Simulation summary

When indium-germanium-tellurium-selenium glass (7 at.% In, 8 at.% Ge, 18 at.% Te and 67 at.% Se) is calculated with r2SCAN with HSE06's shift (remark: a learned potential made the glass), the n (λ = 1550 nm) is 3.137.